cluster of 6 Re atoms on Si(111) with each top Si atom bonded to one CH3, lowest total energy among the structures sampled, no cluster-surface reaction
functional: HSE06+D3(BJ)//r2SCAN+rVV10
remark: the same calculation in r2SCAN+rVV10 missed its lab check
binding energy per atom relative to free atoms (positive = bound): 3.73 eV

α-cristobalite SiO2(101) with 4.9 single silanols per nm², band of the Si-O stretch of OH bonded to Si (mixed with the bend of OH bonded to Si; motion of the slab's own bonds; the lower in wavenumber of 2 such; one mode per cell) at the reacting site after the step O-SiMe3* + AlMe3 → O-AlMe2* + SiMe4 (earlier: SiMe3(NMe2) binds at O-H and loses NMe2 as HNMe2), 1.6 nm² cell
functional: r2SCAN+rVV10
remark: such values missed their lab check in r2SCAN+rVV10; the product may have lower forms
harmonic normal-mode frequency: 929 cm-1

reaction Ni(CH2CHCH2)(Cp)* → Ni(CH2CCH2)(Cp)* + H* on Ni-terminated δ-Ni2Si(100) (axes b < a < c) precovered with 5.7 CH3 per nm², surface cell area 1.05 nm²
functional: r2SCAN+rVV10//rev-vdW-DF2
remark: the same calculation in rev-vdW-DF2 missed its lab check on clean surfaces' barriers; the layer rearranges into a higher form than its reference, and a lower one may exist; any barrier to entering the layer is left out
E_TS relative to the gas-phase reactant: 0.04 eV

gas-phase dissociation CoCp(CO)(py) → CoCp(CO) + pyridine, py: pyridine
functional: r2SCAN-D4//ωB97X-D3(BJ)
remark: not checked against measurements; the double hybrid and the other functionals disagree; a ground state's spin is unsure
0 K bond dissociation energy: 0.67 eV

hydroxylated hexagonal La2O3(0001), with 10.0 OH per nm², band of the antisymmetric Si-C stretch of CH3 bonded to Si (mixed with the rock of CH3 bonded to Si; 2 modes per cell) at the reacting site after the step O-H* + SiMe3(NMe2) → O-SiMe3* + HNMe2, 1.2 nm² cell
functional: DFT-PBEsol
remark: not checked against measurements; one of several forms of this termination; the product may have lower forms
integrated IR absorption intensity per cell, polarised along the surface normal: 0.1 km/mol

gas-phase dissociation CrCp(OH) → Cr(OH) + Cp
functional: B2GP-PLYP-D3(BJ)//ωB97X-D3(BJ)
remark: not checked against measurements
0 K bond dissociation energy: 3.39 eV

bare Mo(110), band of the rock of CH3 bonded to C (mixed with the C-C stretch of CH3 bonded to C; the 3rd highest in wavenumber of 3 such; 2 modes per cell) at the reacting site after the step AlMe2(OiPr) → AlMe(OiPr)* + Me*, 1.1 nm² cell
functional: r2SCAN+rVV10
remark: such values missed their lab check in r2SCAN+rVV10; the product may have lower forms
intensity-weighted centroid of the harmonic frequencies: 912 cm-1
harmonic freq. (deuterated, H → D): 685 cm-1

hydroxylated w-ZnO(10-10), 3.0 OH_t + 3.0 OH_b + 3.0 H2O per nm², surface Zn atom (bonded to 3 O, and to 3 F of the adsorbate; 1.5 Å below the adsorbate-free surface's top heavy atom) beside reacted MoF6 (turned into F6MoO (with O from the slab, on Zn)), adsorbate coverage of 0.75 per nm²
functional: HSE06 ΔSCF on r2SCAN+rVV10 geometries
remark: its lab check passed, but had no case like this; other products may be lower
E_B(Zn 2p3/2) − E_B(substrate Zn 2p3/2): 0.27 eV

baddeleyite-type hafnium oxide, pair made of the Cu interstitial and a substitutional La impurity at the Hf site (Cu(i)–La(Hf)), charge +1, spin 1/2, about C1 symmetry, nucleus: Hf with 7 O at 2.06 to 2.21 Å and 1 Cu at 2.56 Å, 2.56 Å from the atom with the most spin
functional: DFT-HSE06
remark: hardly checked against measurements for such a metal; the isotropic part lacks core polarization
¹⁷⁷Hf A-tensor eigenvalue of smallest magnitude: -4.96 MHz
hafnium-177 hyperfine interaction tensor eigenvalue with the middle absolute value: -5.29 MHz
principal component of A(¹⁷⁷Hf) with the largest absolute value: -6.03 MHz

Si2Cl6* → 2 SiCl3* reaction on silicon-terminated CoSi2(111) carrying a 1.8 nm⁻² PF3 precoverage, surface cell area 1.12 nm²
functional: optB88-vdW//rev-vdW-DF2
remark: the same calculation in rev-vdW-DF2 missed its lab check on clean surfaces' barriers; a lower path, on which other bonds change too, may exist; only an estimate, as no saddle converged
activation energy from the adsorbed reactant: 2.08 eV
E_TS relative to the gas-phase reactant: 1.25 eV

SiH(CH3)3* → Si(CH3)3* + H* on Ru(0001) precovered with 5.9 Cl/nm², surface cell area 1.02 nm²
functional: r2SCAN+rVV10//rev-vdW-DF2
remark: the same calculation in rev-vdW-DF2 missed its lab check on clean surfaces' barriers; any barrier to entering the layer is left out
E_TS relative to the gas-phase reactant: -0.68 eV

gallium substituting for silicon near the interface of amorphous SiO2 on amorphous InGaZnO4, model 2, a-SiO2 side, 2.8 Å from interface 1, site with 4 O nearest neighbors
functional: TASK
remark: one site in one model; one charge is only metastable; the same calculation in HSE06 missed its lab check
0/-1 CTL referenced to the VBM of amorphous InGaZnO4: -0.36 eV

β-gallium oxide, pair made of a substitutional Fe impurity at the Ga site and a substitutional F impurity at the O site (Fe(Ga)–F(O)), charge-state-specific ground-state geometry
functional: DFT-r2SCAN
remark: the supercell may bias an open shell's anisotropy; not checked against measurements
lowest principal value of the elastic dipole tensor for q = +1, E_F = E_VBM (positive = expansive): 1.9 eV
elastic dipole tensor, middle principal component, q = +1, E_F at VBM, positive if the defect expands the lattice: 3.9 eV
largest principal value of the elastic dipole tensor in charge state +1 with the Fermi level at the VBM (positive for lattice expansion): 4.8 eV

amorphous In-Ga-Zn oxide (In:Ga:Zn = 1:1:2), O atom (bonded to 1 In, 1 Ga and 1 Zn; 3.80 Å from the defect) at interstitial H (charge +1; as a hydroxyl; nearest metals Zn at 2.4 Å, In at 2.6 Å, In at 2.7 Å, Zn at 2.9 Å and Zn at 3.0 Å)
functional: DFT-r2SCAN
remark: such values missed their lab check; a learned potential made the glass
nuclear quadrupole coupling constant C_Q of ¹⁷O: 3.37 MHz
electric field gradient asymmetry parameter: 0.79

dissociation of adsorbed SiH3N(CH3)2 into adsorbed N(CH3)2 and SiH3 on the Si-terminated (112) surface of tetragonal MoSi2 carrying 19.4 Mo atoms per nm², surface cell area 1.24 nm²
functional: harmonic transition-state theory on rev-vdW-DF2
remark: this method missed its lab check on clean surfaces' barriers; the surface itself rearranges; the layer rearranges into a lower form than its reference; an adsorbed state may be short-lived; it may split as it lands; the barrier may be too high, as the path starts above the reactants' lowest state; the layer rearranges into a higher form than its reference, and a lower one may exist; may be too fast, as any rise to the separated fragments isn't counted
log10 of the forward rate constant in s⁻¹ at 200 °C: -0.2
log10 of the forward rate constant in s⁻¹ at 300 °C: 2.1
log10 of the forward rate constant in s⁻¹ at 400 °C: 3.7

unsupported 6-cation-layer HfO2 (001) slab cleaved from the monoclinic P21/c phase, 2 Dy_Hf and 1 V_O in a bare 2×1 cell of 53 Å², dopants in the first subsurface cation layer
functional: r2SCAN+rVV10
remark: not checked against measurements; includes a lasting rearrangement of the host
solution energy per Dy, taking up bixbyite Dy2O3 and giving off monoclinic HfO2: 0.482 eV per Dy
ΔE_vac(doped) − ΔE_vac(undoped) with ΔE_vac taken as dopant-side face minus far face: 0.61 eV

cubic iridium (Ir) (No. 225), Ru impurity on the (111) surface, fcc-site adsorption of atomic Ru on the terrace, line density 1 per 8.1 Å of step, non-reconstructed (332) vicinal face with close-packed B steps (triangular risers), 12.5 Å terrace width
functional: DFT-PBEsol
remark: not checked against measurements; on a coarse k-mesh
relative energy (lowest-energy terrace adatom site set to zero): 0.16 eV

Ta3N5 (amorphous), reaction Ta-N + HCl → Ta-Cl + H-N of one molecule with one Ta-N bond, for cleavage of one 1.92 Å bond selected for a low transition-state energy, where the attacked Ta has 5 N neighbors and the departing N has 3 Ta neighbors, with angles of 104° and 141° to the bond at that N
functional: rev-vdW-DF2 on r2SCAN+rVV10 geometries
remark: the same calculation in r2SCAN+rVV10 missed its lab check on reaction energies; a learned potential made the glass; other bonds change too; the search is unsure in glasses with a metal; the molecule falls apart with no barrier; the attacked bond doesn't fully break
reaction energy relative to the gas-phase molecule and the pristine glass (negative = exothermic): 0.10 eV

gas-phase formation of HfH2I2 and HI from HfHI3 and H2 by protonolysis
functional: collision-limit rate theory on ωB97M-V//ωB97X-D3(BJ)
remark: this method missed its lab check on rates; no saddle was found, and the real rate may be far lower
upper bound on log10(k_∞/cm³ molecule⁻¹ s⁻¹) at 100 °C: -32.7
upper bound on log10(k_∞/cm³ molecule⁻¹ s⁻¹) at 200 °C: -27.3
upper bound on log10(k_∞/cm³ molecule⁻¹ s⁻¹) at 300 °C: -23.7
upper bound on log10(k_∞/cm³ molecule⁻¹ s⁻¹) at 400 °C: -21.3

Ga vacancy near the SiO2/GaN(1-100) interface, interface 2, 4.3 Å into GaN, 4×N coordination
functional: HISS
remark: one site in one model; the defect moves or rebonds away from this site; the same calculation in HSE06 missed its lab check
spacing of the (q/q−1) and (q+1/q) charge transition levels, U_eff = ε(q/q−1) − ε(q+1/q), at q = 0: 1.20 eV

copper (Cu) (No. 225), ordered alloy with Ir substituting for 1 of 16 Cu atoms, neutral Cu15Ir cell, space group Im-3m
functional: DFT-r2SCAN
average cell edge a reduced to the host unit cell: 3.596 Å

O₂Si-back-bonded Si dangling bond near the SiO2/Si(111) interface, 1.4 Å into the amorphous SiO2 from interface 1, total charge 0, reaction: Si• + HCl → Si-Cl + H
functional: DFT-HSE06
remark: one path at one site in one model; the released atom ends up bonded, not free; an end point may not be fully relaxed; not checked against measurements
relative energy of the final state (zero: separated neutral dangling bond and HCl gas molecule): -0.67 eV

amorphous indium gallium oxide (In:Ga = 2:1 in atomic ratio) with interstitial oxygen, site hosting a peroxo group at defect charge 0, one O neighboring Ga at 2.07 Å and In at 2.31 and 2.55 Å, its partner In at 2.14 and 2.19 Å, Fermi level at the bottom of the conduction band, with respect to 1/2 O2
functional: DFT-r2SCAN
remark: a learned potential made the glass; not checked against measurements, and a related check on crystals missed; a single hole may be bound too weakly; one site in one model
formation energy at charge -1: 0.26 eV

bilayer of PtSSe (Se-Pt-S from the bottom) on GaS sliding from AbbA BcA to AbbA CaB stacking, site letters run upward, cations lowercase and anions uppercase, layers constrained to equal in-plane lattice constants
functional: r2SCAN+rVV10
remark: not checked against measurements
interlayer binding energy (in AbbA CaB stacking): 16.49 meV/Å²
sliding barrier starting from the AbbA CaB stacking configuration: 17.36 meV per unit cell
sliding barrier per area (out of AbbA CaB stacking): 1.554 meV/Å²
interlayer sliding barrier from the AbbA BcA stacking: 11.62 meV per unit cell

CH3N(CH3)CH2CHNCH3 adsorbed on Al-terminated NiAl(100)
functional: rev-vdW-DF2
ΔE_ZPE upon adsorption: 0.08 eV
q_Bader(ads): -1.72 e
adsorption-induced work function change at a coverage of one adsorbate per 1.0 nm²: -1.20 eV
highest harmonic vibrational frequency of the adsorbate: 3033 cm-1

gas-phase reaction MoO2Br2 + Si(NH2)(OSiH3)3 → MoO(OSi(OSiH3)3)(NH2)Br2, second reactant: a molecular model of an amino group on oxide; surface modeled: silicon oxynitride
functional: transition-state theory with Eckart tunneling on ωB97M-V//ωB97X-D3(BJ)
remark: not checked against measurements; another of the model's groups binds in the highest saddle, which may lie too low
log10 of the high-pressure-limit rate constant (cm³ molecule⁻¹ s⁻¹) at 100 °C: -21.1
log10 of the high-pressure-limit rate constant (cm³ molecule⁻¹ s⁻¹) at 200 °C: -20.6
log10 of the high-pressure-limit rate constant (cm³ molecule⁻¹ s⁻¹) at 300 °C: -20.2
log10 of the high-pressure-limit rate constant (cm³ molecule⁻¹ s⁻¹) at 400 °C: -19.9

bond-breaking step that turns adsorbed HfNF3 into adsorbed HfNF2 plus fluorine adatom on Hf/N-terminated HfN(100)
functional: harmonic transition-state theory on rev-vdW-DF2
remark: this method missed its lab check on barriers
log10 of the forward rate constant in s⁻¹ at 200 °C: -0.1
log10 of the forward rate constant in s⁻¹ at 300 °C: 2.2
log10 of the forward rate constant in s⁻¹ at 400 °C: 3.8
lg(k_rev/s⁻¹) at 300 °C, site-normalised, unit coverages: 6.9

theta-alumina (No. 12), pair made of a substitutional Si impurity at the Al site and a substitutional N impurity at the O site (Si(Al)–N(O)), charge +1, spin 1/2, on the Al site with 4 O at a mean 1.77 Å and the O site with 3 Al at a mean 1.79 Å, about C1 symmetry, nucleus: Si with 3 O at 1.64 to 1.67 Å and 1 N at 1.72 Å, part of the defect, 1.72 Å from the atom with the most spin
functional: r2SCAN on HSE06 geometries
remark: the isotropic part lacks core polarization
²⁹Si isotropic hyperfine coupling constant: 38.0 MHz
²⁹Si anisotropic hyperfine parameter b (with A∥ = a + 2b): 0.43 MHz

HfZrO4 (Pc), Sb on Hf's site, net spin 1 μB at charge -2 and 0 μB at charge -3, in a metastable form at charge -2
functional: DFT-HSE06
remark: one charge is never the lowest (negative U); the same atoms are lower as another defect; the host also self-traps holes; such values missed their lab check
PL FWHM (0 K, hole capture, initial charge -3): 0.42 eV

2H-aluminum nitride, pair made of a substitutional Sc impurity at the Al site and a substitutional Li impurity at the Al site (Sc(Al)–Li(Al)), charge -2, atom: N with 2 Al at 1.80 Å, 1 Sc at 1.96 Å and 1 Li at 2.05 Å, 2.0 Å from the defect
functional: HSE06 ΔSCF on r2SCAN geometries
remark: such values missed their lab check
ΔBE(N 1s) vs. defect-free bulk: -2.37 eV

α-gallium nitride, pair made of a Ga monovacancy and a substitutional Si impurity at the Ga site (V(Ga)–Si(Ga)), net magnetization 1 μB (q = +1), 2 μB (q = 0)
functional: DD-r2SCAN
remark: the spin is unsure; may be a broken-symmetry spin state; the carrier's state changes on the way, so the curve is extrapolated; the carrier changes its orbital on the way; from an extrapolated curve; such barriers missed their lab check, and real ones can be far lower
classical electron capture barrier at charge +1 from the configuration coordinate diagram: 1.56 eV

the reaction SiH3CH2CHCH2* → SiH2CH2CHCH2* + H* on Ni/Si-terminated NiSi(010) (axes b < a < c)
functional: RPBE//rev-vdW-DF2
activation energy from the adsorbed reactant: 0.14 eV
E_TS relative to the gas-phase reactant: -1.24 eV